Simulation summary

Compound & Space group & Theory & Result \\
\hline
CaAu₄In & Cmcm & r²SCAN & mean Bader basin volume (Ca) 13.1 Å³; mean Bader basin volume (Au) 23.1 Å³; mean Bader basin volume (In) 19.8 Å³ \\
V2CrRh9 & P4/mmm & r²SCAN & mean Bader basin volume (V) 9.1 Å³; mean Bader basin volume (Cr) 9.7 Å³; mean Bader basin volume (Rh) 14.9 Å³ \\
La₂Pt₄GeSi₃ & P4̄m2 & r²SCAN & mean Bader basin volume (La) 20.1 Å³; mean Bader basin volume (Pt) 23.0 Å³; mean Bader basin volume (Ge) 14.6 Å³; mean Bader basin volume (Si) 13.0 Å³ \\
TaPt2Zn & P4/mmm & r²SCAN & mean Bader basin volume (Ta) 13.0 Å³; mean Bader basin volume (Pt) 18.5 Å³; mean Bader basin volume (Zn) 10.6 Å³ \\